Calculated properties

At the PET-OMat-S+D3(BJ) (machine-learned potential) level, a sheet of Sn₂HfS₆ (R3̄, rhombohedral) (1 ML) shows a cleavage energy E_cl of 0.33 J/m^2.